Calculated properties

VN (P-62m, no. 189) was studied in DFT (r2SCAN), where its bulk modulus equals 306 GPa. Experiment gives VN (B1, Fm-3m) a bulk modulus of 268 GPa (film on MgO substrate, may not reflect bulk value).

CuBS2 (Pna21, no. 33) was studied in DFT (r2SCAN), where its bulk modulus equals 121 GPa.

Sb4As2Te3 (P-3m1, no. 164) was studied in r2SCAN+D4, where its bulk modulus equals 37 GPa.

AgI (F-43m) was studied in r2SCAN+rVV10, where its bulk modulus equals 32 GPa. When it is measured, the bulk modulus is 24.3 GPa (cubic ZnS type, mean cation polyhedral modulus, equals crystal's by symmetry).

Within r2SCAN+U, Fe3AsO6 (R3, no. 146) is found to have a bulk modulus of 28 GPa.

Within r2SCAN+U, Cu3Mo2O9 (P-1, no. 2) is found to have a bulk modulus of 40 GPa.

NbMn2AlC2 (P63/mmc) was studied in DFT (r2SCAN), where its bulk modulus equals 180 GPa.

alpha-V2O5 (Pmmn) was studied in r2SCAN+rVV10, where its bulk modulus equals 79 GPa. Measurements on it find a bulk modulus of 50 GPa.